Relaxed structures from a DFT study of interstitial In near the interface of amorphous HfO2 on amorphous In3GaZn2O8

They can include metastable forms and reference structures, such as a clean host or a free molecule. Learned potentials proposed many of the starting structures, and made any amorphous part.

A periodic cell (Ga20Hf80In61O320Zn40, charge +1), relaxed in HSE06:
521
Lattice="11 11 0 -11 11 0 0 0 26.6804" pbc="T T T"
O -5.785 14.363 0.037
In 1.689 9.274 0.239
O 4.333 5.882 0.325
O 4.34 16.75 0.331
In 1.74 20.225 0.28
O -5.95 10.963 0.512
O 5.03 11.076 0.538
O -7.501 8.266 0.735
O 3.45 8.338 0.708
Ga 0.81 15.078 0.746
Ga 0.835 4.082 0.752
O -0.493 5.404 0.922
O -0.524 16.38 0.896
In -1.354 1.833 0.955
In -1.371 12.822 0.953
O 0.386 7.813 1.118
Zn -5.995 12.78 1.123
Zn 5.063 12.93 1.117
O 0.453 18.739 1.097
O -3.978 5.291 1.435
Zn -4.11 7.368 1.422
Zn 6.918 7.47 1.433
O -3.958 16.391 1.403
O -3.607 9.69 1.479
O 7.447 9.672 1.456
O -2.161 7.354 1.561
O -2.113 18.385 1.593
In -1.428 9.41 1.775
In -1.371 20.41 1.798
O 0.6 2.59 1.912
In 4.813 9.56 1.942
O 0.662 10.264 1.854
In 1.901 11.982 1.888
O 0.57 13.597 1.901
O 0.704 21.171 1.914
O 1.935 5.083 1.956
In -6.143 9.492 1.99
In -9.135 11.915 1.976
Zn -5.237 15.106 2.032
O 1.934 16.051 1.964
In 3.625 6.574 2.111
In 3.674 17.503 2.115
Zn 7.207 11.421 2.259
In -2.125 16.276 2.346
In -2.111 5.268 2.352
Ga 0.707 6.465 2.384
Zn -3.8 11.421 2.353
O 3.549 13.193 2.427
Ga 0.749 17.449 2.408
O -1.786 11.419 2.467
O 9.241 11.414 2.487
O -7.478 13.114 2.467
O -4.59 13.268 2.468
O 6.453 13.298 2.511
Zn 5.948 15.143 2.506
O 5.351 7.673 2.73
O -1.825 3.207 2.776
O -5.61 7.602 2.787
O -1.851 14.226 2.783
O 3.079 10.454 2.885
O -7.9 10.376 2.961
Zn 3.041 3.83 3.262
O 4.625 5.032 3.317
O 2.071 7.391 3.259
Zn 2.999 14.829 3.304
O 2.135 18.33 3.289
O 5.747 10.737 3.522
O 4.597 16.035 3.487
In 1.459 9.295 3.605
O -5.26 10.678 3.582
O -0.499 16.947 3.641
O -0.52 5.973 3.652
Zn 4.185 11.868 3.826
In 1.552 20.21 3.761
O -0.804 9.123 3.855
Zn -6.811 11.828 3.875
Zn -3.341 13.537 3.919
O -0.705 20.091 3.914
In 0 3.344 3.997
Zn 7.776 13.407 3.971
In -0.036 14.415 4.012
O -3.114 5.615 4.247
O 0.665 1.262 4.311
O 0.575 12.351 4.321
O -3.084 16.645 4.252
In -1.109 11.144 4.513
In 9.933 11.111 4.522
In 5.768 6.554 4.554
In -1.786 18.389 4.628
O 1.836 4.003 4.732
In -5.23 6.562 4.713
In -1.768 7.394 4.666
O 7.264 8.119 4.755
O 1.824 15.022 4.788
O -3.725 8.084 4.923
O 7.998 11.646 4.946
O -3.052 11.715 4.892
In -4.389 9.925 5.346
In 6.592 9.923 5.281
O -7.534 12.28 5.547
O 3.417 12.36 5.473
O -1.212 3.63 5.644
O 3.778 6.913 5.57
O 1.804 9.463 5.621
O 7.057 14.048 5.681
O -3.981 14.164 5.66
O -1.202 14.781 5.675
Ga -2.92 4.62 5.847
O -9.148 9.166 5.838
O 3.852 17.886 5.769
Ga -2.931 15.696 5.88
In 2.509 5.319 6.186
In 1.466 12.102 6.217
Ga 3.266 8.502 6.325
O 4.682 9.714 6.251
In -9.48 12.083 6.26
In 2.622 16.233 6.265
O -4.693 16.621 6.312
O -4.675 5.448 6.377
O -6.253 9.703 6.415
O -0.956 7.848 6.509
O -0.41 11.009 6.528
O 10.649 10.961 6.523
O -1.174 18.82 6.549
Ga -7.608 8.436 6.636
Ga 4.188 11.402 6.845
Zn -5.547 14.675 6.838
In 7.571 12.373 6.95
In -3.428 12.46 6.857
Zn 5.496 14.557 6.866
Zn 0.235 20.078 6.944
Zn 0.379 9.169 6.991
Ga -6.729 11.417 6.98
O 7.369 10.307 7.186
O -3.617 10.415 7.222
O 3.773 4.333 7.433
O 5.515 12.503 7.411
O -5.447 12.642 7.421
O -2.181 5.28 7.454
O 0.953 5.488 7.501
O 3.821 15.18 7.529
O 1.047 16.518 7.545
O -2.271 16.216 7.58
In -0.453 3.915 7.665
In -0.403 14.976 7.662
O 0.807 2.199 7.908
Ga -1.735 7.007 7.897
O -8.285 11.262 7.92
O 2.67 11.288 7.865
O 0.796 13.227 7.916
O 2.521 8.185 7.973
O -1.999 13.31 8.016
Ga -1.951 17.998 7.957
O -1.968 2.213 8.093
Zn 6.148 6.234 8.098
Zn -4.406 5.925 8.225
O -3.366 7.562 8.538
O -7.949 8.074 8.457
In -0.782 11.624 8.543
In 10.29 11.501 8.561
O 7.465 7.573 8.738
O -4.799 15.272 8.713
O 6.375 14.906 8.768
O 0.473 20.667 8.833
O 0.276 9.768 8.916
Zn 1.487 6.73 8.971
In -4.096 9.465 9.017
In 6.992 9.7 9.107
Zn 1.447 17.653 9.083
Zn 2.111 12.93 9.346
O -0.676 17.965 9.277
O -0.569 7.072 9.382
In 2.534 9.778 9.421
Zn 5.339 12.195 9.412
Zn -5.527 12.455 9.44
Zn -8.911 12.973 9.355
In 4.228 4.514 9.497
In -8.493 9.836 9.516
In -3.008 14.667 9.495
O -5.885 10.543 9.589
In 4.37 15.376 9.564
In -2.983 3.24 9.75
O 9.058 9.963 9.707
O 4.799 10.253 9.661
O 7.21 11.983 9.712
O -1.015 4.203 9.767
O 5.175 6.565 9.814
O -2.238 10.152 9.778
O -7.068 13.499 9.844
O -0.971 15.196 9.818
O -5.494 6.181 9.86
O 3.976 13.387 9.915
O -3.796 12.858 10.05
O 2.632 5.633 10.232
Ga -0.849 8.885 10.21
O 2.794 16.684 10.264
Ga -0.531 19.732 10.266
O -0.6 1.149 10.506
O -0.709 12.226 10.521
In -6.975 7.353 10.628
O 1.843 8.092 10.614
O 2.257 11.4 10.71
O -8.735 11.475 10.729
O 1.191 18.881 10.711
Ga -1.246 5.876 10.782
Ga -1.196 16.902 10.803
In 6.971 7.074 10.959
O -4.808 8.727 10.95
O 1.637 13.976 11.111
O -3.017 16.234 11.112
O 1.611 2.961 11.157
O -2.978 5.182 11.214
In 3.744 7.268 11.187
O 6.635 9.114 11.159
In 8.524 11.465 11.245
O -1.967 7.673 11.337
In -2.633 11.739 11.258
O -1.891 18.627 11.348
O -7.555 9.13 11.438
In -4.012 6.918 11.465
Ga -5.927 10.123 11.521
In -0.421 2.992 11.555
Ga 5.125 10.111 11.605
In -0.359 14.021 11.607
O -2.543 2.597 11.732
Zn 0.65 11.284 11.717
O -0.17 9.522 11.89
Zn -10.263 11.354 11.874
In -7.496 12.943 11.888
In 3.504 12.854 11.948
O 4.018 4.048 12.11
In 2.016 4.781 12.068
O -0.157 5.153 12.129
In 2.05 15.794 12.066
O -0.176 20.642 12.073
O 3.632 9.164 12.152
O -5.693 11.873 12.223
O 3.992 14.962 12.153
O -0.119 16.218 12.156
O 5.402 11.847 12.265
O -2.302 13.629 12.401
O 5.431 6.725 12.528
O -5.919 6.726 12.556
In 1.424 8.343 12.721
O -3.27 10.608 12.82
In 1.352 19.243 12.757
Zn -2.969 4.091 12.917
Zn -2.952 15.408 12.926
O 8.15 10.679 13.072
In -1.848 19.759 13.122
O -0.174 1.53 13.151
Ga 4.959 5.08 13.248
O 2.624 6.561 13.162
In -1.849 8.73 13.188
O -0.076 12.342 13.16
Ga 4.872 16.049 13.285
O -8.408 11.999 13.54
O 2.199 17.399 13.47
O -5.881 9.819 13.623
O 2.655 11.955 13.617
O -3.442 7.4 13.732
O -0.18 7.354 13.687
O -4.6 15.117 13.794
O 6.36 15.131 13.787
O 1.267 3.92 13.926
O 5.414 9.852 13.864
O 1.184 14.814 13.912
O -0.305 18.505 13.908
Zn -5.259 8.008 13.969
Zn 5.897 7.989 14.007
Hf -4.704 11.402 14.107
Zn -1.748 12.926 14.115
O -3.252 18.655 14.063
Zn 3.459 10.246 14.189
Hf 6.433 11.449 14.243
Hf -0.017 5.518 14.349
Zn -7.683 10.365 14.319
O -1.829 4.562 14.402
O -1.754 15.712 14.439
Hf 0.125 16.599 14.39
O 2.247 19.742 14.646
Hf 1.209 2.038 14.682
O 2.212 8.736 14.704
Zn 9.823 11.728 14.68
Hf 1.18 12.915 14.705
O 4.333 5.289 14.999
O 4.297 16.283 15.041
O -5.776 12.944 15.103
O 5.226 12.942 15.115
O -2.853 11.686 15.185
Hf 3.131 6.962 15.324
In -1.218 10.171 15.347
Zn -2.806 6.656 15.427
O -10.473 10.97 15.395
O 8.137 11.482 15.409
Hf 3.096 17.956 15.391
O 0.657 10.974 15.631
O -0.634 13.501 15.605
Zn -2.63 17.746 15.572
O -0.523 2.469 15.661
O 4.888 7.945 15.7
O -6.123 7.967 15.691
O 1.489 5.881 15.818
Hf -5.168 14.929 15.764
Hf 5.812 14.898 15.767
O 1.539 16.802 15.978
O -4.999 10.763 16.134
O -1.016 5.964 16.197
O 2.461 13.335 16.249
O -8.513 13.377 16.229
O -7.832 10.716 16.282
O 3.304 10.66 16.254
O 5.984 10.851 16.29
O -0.924 17.006 16.306
Hf -1.745 3.863 16.434
O -4.061 5.456 16.381
O 7.483 13.817 16.395
O -3.485 13.864 16.386
O -3.986 16.456 16.389
Hf -1.72 14.994 16.459
Hf -9.61 9.753 16.682
Hf 1.671 9.676 16.788
Hf -6.655 12.243 16.832
O -3.33 7.972 16.945
Hf 4.385 12.241 16.861
O 7.648 7.976 17.049
Hf -5.173 8.95 17.178
Hf 5.809 8.962 17.191
Hf -3.244 12.001 17.235
O 2.524 7.78 17.282
Hf 7.782 11.919 17.328
O -6.32 14.415 17.337
O 2.491 18.848 17.287
O -0.189 8.302 17.37
O 4.674 14.411 17.352
O -0.179 19.341 17.401
O -1.559 10.651 17.455
O 0.138 4.145 17.594
Hf 0.616 6.397 17.61
O 0.112 15.064 17.625
O 9.471 10.711 17.687
Hf 0.667 17.468 17.716
Hf 2.021 3.331 17.906
Hf 2.018 14.321 17.9
O -1.735 2.11 18.246
O -2.352 4.682 18.209
Hf -3.923 6.019 18.336
Hf -1.975 8.776 18.337
O -5.035 12.294 18.286
O -1.78 13.001 18.272
O -2.368 15.646 18.26
O -5.653 7.411 18.428
O 5.952 12.294 18.374
Hf -3.918 17.049 18.351
Hf -1.959 19.834 18.35
O 5.362 7.421 18.464
O -6.474 9.911 18.508
O -3.74 10.02 18.529
O 1.371 10.638 18.53
O -9.691 10.705 18.468
O 4.497 9.896 18.555
O 7.23 10.027 18.564
O 2.179 5.188 18.712
O -7.622 12.913 18.677
O 3.374 12.919 18.698
O 2.186 16.171 18.749
O 0.91 2.162 19.124
O 0.904 13.105 19.101
Hf -0.5 0.592 19.232
Hf -0.495 11.554 19.196
O -5.011 15.823 19.324
O 5.99 15.829 19.337
Hf -0.941 3.696 19.434
Hf -7.36 8.158 19.386
O -0.3 5.918 19.503
O -2.648 7.202 19.474
Hf 3.7 8.148 19.482
Hf -5.752 14.015 19.451
Hf 5.243 14.014 19.462
Hf -0.948 14.654 19.452
O -0.304 16.869 19.525
O -2.627 18.194 19.489
O 1.505 18.713 19.737
O 1.568 7.758 19.801
O -0.963 9.547 19.923
Hf -5.082 10.705 20.018
Hf 5.911 10.717 20.05
O -0.974 20.511 20.008
Hf -8.483 11.691 20.089
Hf 2.519 11.697 20.106
O -4.163 13.454 20.5
O 6.827 13.471 20.536
Hf 1.547 5.801 20.632
O -1.15 1.96 20.709
O -2.278 4.517 20.726
O 3.665 6.523 20.676
O -8.271 9.716 20.718
O -6.468 12.041 20.718
O 4.528 12.056 20.744
O -1.149 12.91 20.681
Hf 1.539 16.774 20.652
O 3.637 17.593 20.666
O 2.749 9.748 20.806
O -2.258 15.494 20.765
O -5.913 9.043 20.893
O 5.086 9.032 20.94
O 0.491 4.017 21.034
O -10.337 11.204 21
O 0.644 11.199 20.989
O 0.495 14.975 21.029
Hf -1.686 6.35 21.145
Hf -1.686 17.349 21.142
Hf 0.734 9.099 21.197
O -6.657 14.694 21.19
O 4.29 14.71 21.153
Hf 0.719 20.087 21.185
O -3.678 10.652 21.388
O 7.326 10.669 21.409
O -8.678 12.945 21.717
O 2.305 12.934 21.732
O 0.115 6.994 21.883
O 0.116 17.989 21.886
Hf -3.497 3.507 22.014
Hf -3.532 14.505 21.996
Hf 0.34 2.168 22.08
O -2.954 7.612 22.086
Hf 0.318 13.135 22.075
O -2.941 18.633 22.087
Hf 4.405 16.507 22.23
Hf 4.393 5.493 22.287
O -4.581 5.22 22.392
O -4.584 16.239 22.391
O 2.258 5.635 22.541
O 2.269 16.645 22.544
Hf -7.081 9.13 22.585
Hf 3.9 9.183 22.632
Hf -2.795 9.525 22.657
Hf 8.243 9.545 22.66
Hf -6.835 13.147 22.673
Hf 4.164 13.174 22.658
O 1.961 8.576 22.839
O -0.778 9.412 22.767
O 1.98 19.564 22.806
O -0.742 20.421 22.8
O -2.133 5.368 23.073
O -6.798 11.025 23.116
O 4.229 11.075 23.139
O -2.139 16.395 23.09
O -2.091 13.629 23.244
O -2.093 2.627 23.291
O -6.178 7.373 23.268
O 4.794 7.409 23.289
O -4.799 13.361 23.261
O 6.205 13.381 23.274
O 4.048 15.069 23.634
O 0.626 0.695 23.727
O 0.603 11.677 23.709
O -6.942 15.039 23.692
O 0.437 3.261 23.821
Hf -3.736 6.595 23.802
Hf 1.348 6.87 23.821
O 0.43 14.254 23.806
Hf -3.728 17.619 23.784
Hf 1.36 17.881 23.828
O -2.377 10.916 24.219
O -3.724 8.658 24.258
O 7.315 8.666 24.255
O 8.643 10.923 24.26
Hf -1.268 15.212 24.527
Hf -1.275 4.225 24.557
Hf -3.433 12.691 24.648
O -7.765 12.812 24.587
O 3.215 12.864 24.567
Hf -0.492 10.254 24.671
Hf 7.547 12.716 24.68
Hf -0.455 21.264 24.695
O -7.25 9.177 24.841
O -0.058 5.92 24.917
O 3.733 9.255 24.856
O -4.869 11.221 24.942
O -0.069 16.923 24.897
O -5.231 5.806 25.007
O 5.751 5.833 24.991
O 2.822 6.323 25.038
O 6.159 11.201 24.95
O 2.816 17.305 25.048
O 0.572 8.514 25.232
O 0.618 19.517 25.24
Hf 1.189 1.92 25.266
Hf -6.88 11.087 25.259
Hf 4.146 11.167 25.278
Hf 1.165 12.906 25.252
O -2.983 14.52 25.436
O -2.949 3.516 25.497
O -2.576 6.255 25.472
O -2.597 17.277 25.495
Hf -6.498 7.379 25.601
Hf 4.493 7.45 25.589
Hf 3.836 15.326 25.598
Hf 3.861 4.411 25.655
Hf -3.724 9.907 26.086
Hf 7.337 9.906 26.06
O -0.132 0.592 26.199
O -0.394 3.138 26.211
O -1.72 9.164 26.212
O -0.157 11.571 26.17
O -0.425 14.118 26.188
O -1.665 20.159 26.219
O 2.172 3.547 26.27
Zn -4.257 4.67 26.313
O 2.143 14.516 26.279
Zn -4.102 15.843 26.252
Hf -0.982 7.124 26.361
O 5.27 14.173 26.363
Hf -0.953 18.116 26.368
O 6.051 8.349 26.534
O -8.607 11.279 26.526
O 2.37 11.33 26.488
O -4.939 8.286 26.555
O -3.032 11.971 26.592
O 7.967 11.973 26.64
